DFT results

r²SCAN run on Nb2V2PdIn (space group Cmm2), -0.8% uniaxial strain along [010] finished: distance from palladium to the furthest atom in its first coordination sphere = 3.378 Å, average transverse strain = 0.235 %
r²SCAN run on Pd3S (space group Cmcm), under biaxial strain of +1% in the (010) plane finished: distance from palladium to the furthest atom in its first coordination sphere = 2.412 Å, ε_zz (z normal to the (010) plane) = -0.928 %
r²SCAN run on Hf5Pd (space group Cmmm), [100] axis strained uniaxially by +1% finished: distance from palladium to the furthest atom in its first coordination sphere = 2.979 Å, average transverse strain = -0.291 %
r²SCAN run on Sr2Pd2Al (space group Fdd2) finished: distance from palladium to the furthest atom in its first coordination sphere = 2.567 Å